crystal; theory; remark; result
B_Si defect 3.0 Å beneath the Co/Si-terminated (100) surface of CoSi; BEEF-vdW on rescaled rev-vdW-DF2 geometries; "the same calculation in rev-vdW-DF2 missed its lab check on pure metals; the clean slab may be magnetic"; substitution energy (B taken from gaseous BH3 minus 3/2 H2, Si returned to solid Si) 0.65 eV
Ir in place of one Mo atom in the top plane of the Mo(110) surface; BEEF-vdW on rescaled rev-vdW-DF2 geometries; the same calculation in rev-vdW-DF2 missed its lab check on pure metals; "substitution energy (Ir taken from solid Ir, Mo returned to solid Mo) -0.57 eV; segregation energy (from the like site 4.4 Å deep, negative if this site is favored) -0.89 eV"
Si-terminated CoSi2(111) slab with Ir substituted at one Si site 6.1 Å below the surface; RPBE on rescaled rev-vdW-DF2 geometries; "the same calculation in rev-vdW-DF2 missed its lab check on pure metals; the thin clean slab is slightly more stable with its upper planes slid"; substitution energy (Ir taken from solid Ir, Si returned to solid Si) 0.28 eV
Mo-doped Ti(0001) (one substitutional Mo in the topmost layer); rev-vdW-DF2; "this method missed its lab check on pure metals; magnetic, but relaxed without spin"; substitution energy (Mo taken from solid Mo, Ti returned to solid Ti) 0.27 eV